Calculated properties

Q: What does HSE06 give for the Pt_i defect in sapphire (Al2O3) (in its lowest form at each charge) (remark: the supercell may bias an open shell's anisotropy; not checked against measurements)?
A: The ε(+1/0) − E_VBM at ΔV/V = -1.5% (hydrostatic) is 4.074 eV, the ε(+1/0) − E_VBM at ΔV/V = +1.5% (hydrostatic) is 3.912 eV, the thermodynamic transition level ε(+1/0) relative to the valence band maximum under -2% biaxial strain in the (001) plane is 3.970 eV, the thermodynamic transition level ε(+1/0) relative to the valence band maximum under +2% biaxial strain in the (001) plane is 3.734 eV, the ε(+1/0) − E_VBM for the lowest-energy orientation under [100] uniaxial stress at -1% strain is 4.005 eV and the ε(+1/0) − E_VBM for the lowest-energy orientation under [100] uniaxial stress at +1% strain is 3.964 eV.

Task: estimate the HSE06 result for the (As_Si + H_i) complex in α-quartz SiO2 (in its lowest form at each charge) (remark: the pair may not be bound; not checked against measurements).
Answer: ε(0/-2) − E_VBM at ΔV/V = -1.5% (hydrostatic) 6.928 eV, ε(0/-2) − E_VBM at ΔV/V = +1.5% (hydrostatic) 6.906 eV, thermodynamic transition level ε(0/-2) relative to the valence band maximum under -2% biaxial strain in the (001) plane 6.905 eV, ε(0/-2) − E_VBM for the lowest-energy orientation under [100] uniaxial stress at -1% strain 6.922 eV and ε(0/-2) − E_VBM for the lowest-energy orientation under [100] uniaxial stress at +1% strain 6.901 eV

Task: estimate the HSE06 result for the N_i defect in diamond cubic Si (Fd-3m) (in its lowest form at each charge).
Answer: ε(+1/0) − E_VBM at ΔV/V = -1.5% (hydrostatic) 0.473 eV, ε(+1/0) − E_VBM at ΔV/V = +1.5% (hydrostatic) 0.505 eV, charge transition level ε(+1/0) relative to the VBM at -2% biaxial strain in the (001) plane, most favorable defect orientation 0.349 eV, charge transition level ε(+1/0) relative to the VBM at +2% biaxial strain in the (001) plane, most favorable defect orientation 0.349 eV, ε(+1/0) − E_VBM for the lowest-energy orientation under [110] uniaxial stress at -1% strain 0.413 eV and ε(+1/0) − E_VBM for the lowest-energy orientation under [110] uniaxial stress at +1% strain 0.454 eV

Q: What does HSE06 give for the Ga_Si defect in 4H-SiC (P6_3mc) (in its lowest form at each charge) (remark: not checked against measurements)?
A: The ε(0/-1) − E_VBM at ΔV/V = -1.5% (hydrostatic) is 0.311 eV, the ε(0/-1) − E_VBM at ΔV/V = +1.5% (hydrostatic) is 0.304 eV, the thermodynamic transition level ε(0/-1) relative to the valence band maximum under -2% biaxial strain in the (001) plane is 0.318 eV, the thermodynamic transition level ε(0/-1) relative to the valence band maximum under +2% biaxial strain in the (001) plane is 0.168 eV, the ε(0/-1) − E_VBM for the lowest-energy orientation under [100] uniaxial stress at -1% strain is 0.303 eV and the ε(0/-1) − E_VBM for the lowest-energy orientation under [100] uniaxial stress at +1% strain is 0.300 eV.

Task: estimate the HSE06 result for the (Hf_In + O_i) complex in InGaZnO4 (P2/m) (with its cations ordered, in its lowest form at each charge) (remark: its two charges lie on unlike sites or axes; not checked against measurements).
Answer: ε(+1/-1) − E_VBM at ΔV/V = -1.5% (hydrostatic) 2.446 eV, ε(+1/-1) − E_VBM at ΔV/V = +1.5% (hydrostatic) 2.565 eV, thermodynamic transition level ε(+1/-1) relative to the valence band maximum under -2% biaxial strain in the (001) plane 2.658 eV, thermodynamic transition level ε(+1/-1) relative to the valence band maximum under +2% biaxial strain in the (001) plane 2.328 eV, Fermi level above EV at which the stable charge state changes between +1 and -1, at -1% strain under uniaxial stress along [100] 2.494 eV and Fermi level above EV at which the stable charge state changes between +1 and -1, at +1% strain under uniaxial stress along [100] 2.521 eV

Q: What does HSE06 give for the (Va_Al + Va_N) complex in wurtzite AlN (P6_3mc) (in its lowest form at each charge) (remark: not checked against measurements)?
A: The ε(-1/-2) − E_VBM at ΔV/V = -1.5% (hydrostatic) is 2.438 eV, the ε(-1/-2) − E_VBM at ΔV/V = +1.5% (hydrostatic) is 2.550 eV, the thermodynamic transition level ε(-1/-2) relative to the valence band maximum under -2% biaxial strain in the (001) plane is 2.605 eV, the thermodynamic transition level ε(-1/-2) relative to the valence band maximum under +2% biaxial strain in the (001) plane is 2.390 eV, the ε(-1/-2) − E_VBM for the lowest-energy orientation under [100] uniaxial stress at -1% strain is 2.501 eV and the ε(-1/-2) − E_VBM for the lowest-energy orientation under [100] uniaxial stress at +1% strain is 2.464 eV.

Q: What does HSE06 give for the W_i defect in hexagonal GaN (in its lowest form at each charge) (remark: not checked against measurements)?
A: The ε(+4/+3) − E_VBM at ΔV/V = -1.5% (hydrostatic) is 1.002 eV, the ε(+4/+3) − E_VBM at ΔV/V = +1.5% (hydrostatic) is 1.034 eV, the thermodynamic transition level ε(+4/+3) relative to the valence band maximum under +2% biaxial strain in the (001) plane is 1.097 eV, the ε(+4/+3) − E_VBM for the lowest-energy orientation under [100] uniaxial stress at -1% strain is 0.952 eV and the ε(+4/+3) − E_VBM for the lowest-energy orientation under [100] uniaxial stress at +1% strain is 1.014 eV.